Calculated properties

PET-OMat-S (machine-learned potential) run on Ru2RhCo3Al6 [Pm], neutral Co vacancy (site 2 of 3), 36-atom cell, from the pure elements finished: E_f = 1.47 eV
PBEsol run on La3Au2As4 [C2/m] (remark: without LO-TO splitting) finished: highest optical phonon frequency at Γ = 205 cm⁻¹
PBEsol run on BaLu2O4 [Fd-3m] finished: ΔE_f = -3.32 eV/atom
r2SCAN run on monoclinic Cs2Al2P2S [C2/m], (110)-oriented surface, 11.2 Å thick layer finished: ionization potential = 3.34 eV
HSE06 run on Au2Cu8Si, (100) film, approximately 13 Å thick, indexed in the ordered unit cell, with Pt on the outermost Au sites finished: work function = 4.72 eV
PBEsol run on trigonal MgRhGa [P31m] finished: density of states within about 0.4 eV of the Fermi energy = 0.388 states/eV per atom
PBEsol run on Ni5Al, (010) film, roughly 11 Å in thickness, a {110} face of the cubic parent, outermost nickel substituted with cobalt finished: density of states within about 0.2 eV of the Fermi energy = 1.365 states/eV per atom, spin polarization P close to the Fermi level = -61.19 %, largest local spin magnetic moment μ_spin = 1.662 μB
HISS run on tetragonal VCr2Mn3 [P4/mmm] finished: density of states within about 0.4 eV of the Fermi energy = 0.711 states/eV per atom
PBEsol run on hexagonal CaCu2Si [P6_3/mmc], (10-10)-oriented surface, 3.5 Å thick layer (remark: doubtful) finished: density of states within about 0.2 eV of the Fermi energy = 0.380 states/eV per atom
WC run on orthorhombic AgHgSI [Pmma], point defect Te_I (6-fold site), 1 out of 8 finished: calculated widest gap in the density of states around E_F = 0.884 eV, calculated E_LUMO − E_HOMO = 0.000 eV
HSE06 run on PtPdSi [Pm], Ge substituting for Si (site 3 of 3), 1 in 12 finished: energy of substitution = 0.80 eV
AM05 run on orthorhombic Sr8Cu7Pd [Pmm2], middle impurity pair (remark: doubtful: it includes the strain energy of another functional's geometry) finished: energy of the pair relative to the two isolated defects = 0.070 eV
PBEsol run on orthorhombic Ca2Pt3PdSi4 [C222], point defect Sb_Si (site 2 of 3), 1 out of 12 finished: energy of substitution = 1.22 eV
HSE06 run on trigonal TaNbCAs [P-3m1], point defect Sn_As, 1 out of 8 finished: density of states within about 0.4 eV of the Fermi energy = 0.271 states/eV per atom
PET-OMat-S (machine-learned potential) run on cubic MgHfPtPd [F-43m], (110)-oriented surface, 9.1 Å thick layer finished: surface energy σ = 1.27 J/m^2
HSEsol run on monoclinic ordered InAs0.5Sb0.5 [C2/m] finished: density of states within about 0.2 eV of the Fermi energy = 0.468 states/eV per atom